First-principles data

- gaseous As(OH), name: hydroxoarsenic: ωB97X-D3(BJ) zero-point energy correction 0.338 eV
- gaseous Mn(O2CH)⁻, sextet, anion of: (formato)manganese: ωB97X-D3(BJ) zero-point energy correction 0.613 eV, harmonic wavenumber of the lowest-frequency vibration 72 1/cm, highest ν_harm 2890 1/cm
- gaseous Mo(iPrCp)⁻, septet, anion of: (isopropylcyclopentadienyl)molybdenum: ωB97X-D3(BJ) zero-point energy correction 4.538 eV
- gaseous NiF(acac), name: (acetylacetonato)fluoronickel: ωB97X-D3(BJ) zero-point energy correction 3.143 eV
- gaseous NbH2, name: niobium dihydride: ωB97X-D3(BJ) zero-point energy correction 0.251 eV
- gaseous SiOFBr⁻, doublet, anion of: bromofluorooxosilicon: ωB97X-D3(BJ) zero-point energy correction 0.186 eV
- gaseous WF6(PMe3), name: hexafluoro(trimethylphosphine)tungsten: ωB97X-D3(BJ) zero-point energy correction 3.572 eV
- gaseous Sn(OH)3, name: trihydroxotin: ωB97X-D3(BJ) zero-point energy correction 1.047 eV, harmonic wavenumber of the lowest-frequency vibration 93 1/cm, highest ν_harm 3874 1/cm
- gaseous Zr(NMe2)2(OH)⁺, singlet, cation of: bis(dimethylamido)(hydroxo)zirconium: ωB97X-D3(BJ) zero-point energy correction 4.849 eV
- gaseous HfH4⁺, doublet, rearranged, cation of: hafnium tetrahydride: ωB97X-D3(BJ) zero-point energy correction 0.699 eV, harmonic wavenumber of the lowest-frequency vibration 261 1/cm, highest ν_harm 4022 1/cm
- gaseous B(SiCl3)Cl2⁺, doublet, cation of: dichloro(trichlorosilyl)borane: ωB97X-D3(BJ) zero-point energy correction 0.337 eV, harmonic wavenumber of the lowest-frequency vibration 13 1/cm, highest ν_harm 1211 1/cm
- gaseous InHI2⁺, doublet, cation of: hydridodiiodoindium: ωB97X-D3(BJ) zero-point energy correction 0.205 eV
- gaseous WCl2Br2, name: dibromodichlorotungsten: ωB97X-D3(BJ) zero-point energy correction 0.111 eV, harmonic wavenumber of the lowest-frequency vibration 57 1/cm, highest ν_harm 423 1/cm
- gaseous GaMe(OH2)⁻, doublet, in loosely held pieces, anion of: aqua(methyl)gallium: ωB97X-D3(BJ) (remark: more diffuse functions might bind the anion more; the ion is at best metastable) zero-point energy correction 1.544 eV, harmonic wavenumber of the lowest-frequency vibration 32 1/cm, highest ν_harm 3793 1/cm
- gaseous Se(NMe2)2⁻, doublet, anion of: bis(dimethylamido)selenium: ωB97X-D3(BJ) (remark: the ion is at best metastable) zero-point energy correction 4.380 eV
- gaseous CHBrI2⁻, doublet, anion of: bromodiiodomethane: ωB97X-D3(BJ) zero-point energy correction 0.417 eV, harmonic wavenumber of the lowest-frequency vibration 38 1/cm, highest ν_harm 3195 1/cm
- gaseous SnCl3(OSiMe3)⁺, doublet, cation of: trichloro(trimethylsiloxo)tin: ωB97X-D3(BJ) zero-point energy correction 3.192 eV
- gaseous ZnEt(OH)⁻, doublet, anion of: ethyl(hydroxo)zinc: ωB97X-D3(BJ) (remark: the ion is at best metastable) zero-point energy correction 2.070 eV
- gaseous Si(OtBu), name: (tert-butoxo)silicon: ωB97X-D3(BJ) zero-point energy correction 3.446 eV
- gaseous Ir(N2)⁺, triplet, cation of: (dinitrogen)iridium: ωB97X-D3(BJ) zero-point energy correction 0.215 eV
- gaseous SiMe2(CF3)⁺, singlet, cation of: dimethyl(trifluoromethyl)silicon: ωB97X-D3(BJ) zero-point energy correction 2.381 eV
- gaseous [LiCl]2, name: lithium chloride dimer: ωB97X-D3(BJ) zero-point energy correction 0.143 eV
- gaseous YBr, name: yttrium monobromide: ωB97X-D3(BJ) zero-point energy correction 0.018 eV, vibrational constant ωe 288 1/cm
- gaseous GaMe2(NHtBu)⁺, doublet, cation of: (tert-butylamido)dimethylgallium: ωB97X-D3(BJ) zero-point energy correction 5.706 eV
- gaseous WH2Cl4⁺, doublet, rearranged, cation of: tetrachlorodihydridotungsten: ωB97X-D3(BJ) zero-point energy correction 0.539 eV, harmonic wavenumber of the lowest-frequency vibration 78 1/cm, highest ν_harm 4223 1/cm
- gaseous Ta(CF3)Cl4⁺, doublet, cation of: tetrachloro(trifluoromethyl)tantalum: ωB97X-D3(BJ) zero-point energy correction 0.533 eV
- gaseous InCl3(PMe3)⁻, doublet, anion of: trichloro(trimethylphosphine)indium: ωB97X-D3(BJ) zero-point energy correction 3.203 eV
- gaseous ReCl5, name: rhenium pentachloride: ωB97X-D3(BJ) zero-point energy correction 0.190 eV, harmonic wavenumber of the lowest-frequency vibration 89 1/cm, highest ν_harm 447 1/cm
- gaseous SiCl(OMe)3⁺, doublet, cation of: chlorotrimethoxysilane: ωB97X-D3(BJ) zero-point energy correction 3.493 eV
- gaseous VH4⁺, triplet, rearranged, cation of: vanadium tetrahydride: ωB97X-D3(BJ) zero-point energy correction 0.803 eV, harmonic wavenumber of the lowest-frequency vibration 570 1/cm, highest ν_harm 3113 1/cm
- gaseous InCl2(OPh)⁺, doublet, cation of: dichloro(phenoxo)indium: ωB97X-D3(BJ) zero-point energy correction 2.639 eV
- gaseous AlMe2(OSiMe3)⁻, doublet, anion of: dimethyl(trimethylsiloxo)aluminium: ωB97X-D3(BJ) (remark: the ion is at best metastable) zero-point energy correction 5.058 eV